Calculated properties

| formula | system | method | remark | result |
|---|---|---|---|---|
| Nb–Xe pair (neutral atoms, isolated) | zero of energy at infinitely separated atoms, lowest electronic state obtained | scalar-relativistic Hartree-Fock | not checked against measurements | V(r = 0.8 Å) 653.6 eV; V(r = 0.9 Å) 422.7 eV; V(r = 1 Å) 284.1 eV; V(r = 1.1 Å) 195.1 eV; V(r = 1.2 Å) 136.0 eV; V(r = 1.3 Å) 95.63 eV |
| bilayer of GaSe-type In2SSe (Se-In-In-S from the bottom) on InSe sliding from AbbA BaaB to AbbA CbbC stacking | anion positions in capital letters, lowest plane first, strained to remove the lattice mismatch | DFT (LDA) | not checked against measurements | in-plane lattice parameter a 3.913 angstrom; change in the electrostatic potential discontinuity, top-side minus bottom-side vacuum -0.7 mV; switchable 2D polarization (half the absolute change in out-of-plane dipole moment per unit area) 0.003 pC/m; sliding barrier (out of AbbA CbbC stacking) 21.02 meV per unit cell; sliding barrier per area (out of AbbA CbbC stacking) 1.585 meV/Å²; sliding barrier (out of AbbA BaaB stacking) 16.92 meV per unit cell |
| zircon-type hafnium silicate | B in an interstitial position (B_{i}), at the chemical-potential limit giving the lowest formation energy, Δμ(B) = -0.15 eV (elemental reference) | r2SCAN with HSE06 band edges | a lower state may be missing; not checked against measurements | defect formation energy at the valence band maximum (q = +1) 0.80 eV; defect formation energy at the valence band maximum (q = 0) 6.38 eV; defect formation energy at the valence band maximum (q = -1) 10.90 eV; defect formation energy at the valence band maximum (q = -2) 16.72 eV; defect formation energy at the valence band maximum (q = -3) 22.58 eV |
| fluorinated β-Ga2O3(010) with 11.6×10¹⁴ F/cm² | reaction Ga* + 3 F* + 2 H2O(g) → Ga vacancy + GaF(OH)2(g) + 2 HF(g) at a top Ga atom (originally bonded to 3 F and 2 O), in-plane supercell area: 1.37 nm2 | r2SCAN+rVV10 | this method missed its lab check on which materials etch; the surface is metastable, as it has a lower form | energy of the overall reaction per atom removed 5.36 eV |
| clean Cu(111) | tricarbonyl(trimethylenemethane)ruthenium adsorbed on a full inhibitor layer of hexafluoroacetylacetone (enol) (bound by Hhfac → C5HO2F6* + ½ H2; 2.7 per nm²), 1.48 nm² periodic slab model | rev-vdW-DF2//r2SCAN+rVV10 | not checked against measurements | molecular adsorption energy (negative if bound) -0.31 eV |
| gas-phase reaction MoH2Cp2 + C6H5OH → MoH(OC6H5)Cp2 + H2 | second reactant: a molecular model of a phenolic hydroxyl; surface modeled: an oxidised carbon mask, or a resist | PBE0-D3(BJ)//ωB97X-D3(BJ) | not checked against measurements | H(TS) − H(separated reactants) at 298 K on the singlet (S = 0) surface 166.4 kJ/mol |
| theta-alumina | N–vacancy defect pair (NO–VAl), most stable configuration of each charge state | DFT (r2SCAN) | the supercell may bias an open shell's anisotropy; not checked against measurements | slope of the defect formation energy versus biaxial strain in the (001) plane (tensile positive) for charge state 0 105 meV/%; formation energy change per unit tensile strain under [100] uniaxial stress, defect charge 0 50 meV/% |
| clean Ru(0001) | Hf atom (in C6H18HfN3; bonded to 3 N, and to 3 Ru of the surface) of the adsorbed product of the step Hf(NMe2)4 → Hf(NMe2)3* + NMe2*, at a coverage of 0.99/nm² | RPBE ΔSCF on r2SCAN+rVV10 geometries | its lab check passed, but had no case like this; its calibration, in a metal, may not carry over; the product may have lower forms; less sure for a transition metal in a compound | Hf 4f7/2 binding energy (referenced to the Fermi level, calibrated to one measured line) 14.80 eV |
| a-InZnO (In:Zn = 1:3) | O atom (bonded to 4 Zn; 3.30 Å from the defect) at an O vacancy (charge 0; the missing O was bonded to 2 In and 1 Zn; nearest metals Zn at 1.6 Å, In at 1.9 Å, In at 2.3 Å, Zn at 2.7 Å and Zn at 3.1 Å) | HSE06 on r2SCAN geometries | such values missed their lab check; a learned potential made the glass; it may ionize in a larger cell | ¹⁷O C_Q -2.77 MHz |
| low-density non-crystalline InGaZnO4 (mass density 4.75 g/cm³) | O atom (bonded to 2 In and 1 Ga at 1.82 to 2.24 Å), undefected host, quenched structure no. 3 | DFT (r2SCAN) | such values missed their lab check; a learned potential made the glass; the sign means little, as η is near 1 | ¹⁷O C_Q 4.74 MHz; electric field gradient asymmetry parameter 0.92 |
| amorphous mixed oxide of indium, gallium and zinc in the atomic proportions 5:1:3 | O atom (of a hydroxyl; neighbours Zn at 2.06 Å (which has 5 O), In at 2.17 Å (6 O), In at 2.39 Å (5 O); H at 1.015 Å; 1.01 Å from the defect) at interstitial H (charge -1; as a hydroxyl; nearest metals Zn at 2.4 Å, In at 2.6 Å, In at 2.7 Å, In at 2.7 Å and In at 2.8 Å) | HSE06 ΔSCF on r2SCAN geometries | a learned potential made the glass; it may ionize in a larger cell; metals trap two of the electrons, and in HSE06 such forms are almost never as stable as charge +1; without the cell's charged background, about 0.2 eV higher per unit of positive charge | O 1s core-level binding energy shift relative to the O average in the defect-free film 0.21 eV |
| clean (100) surface of TiN | reaction [CH3O]* + Ru(tmm)(CO)3 → [CH3O]Ru(tmm)(CO)2* + CO (Ru(tmm)(CO)3 = tricarbonyl(trimethylenemethane)ruthenium) at a full inhibitor layer of trimethoxy(propyl)silane (bound by Si(nPr)(OMe)3 → SiC5H13O2* + CH3O*; 1.7 per nm²), cell footprint 1.78 nm², gas pressure set to 10 Pa | transition-state theory on rev-vdW-DF2//r2SCAN+rVV10 | not checked against measurements; from a constrained structure, not a true saddle; its electronic state is in doubt; the constraint may raise the top; with estimated vibrations | Arrhenius activation energy referenced to the adsorbed state at 250 °C 2.44 eV; log10 of the first-order rate constant for reaction of the adsorbed species, in s⁻¹, at 250 °C -10.4 |